Sc4SeS2 [R-3m] | DFT (r2SCAN) | lattice parameter along the a axis: 3.669 Å | cell length c: 35.84 Å | ρ: 3.851 g/cm3 | average nearest-neighbor distance ⟨dNN⟩: 2.592 Å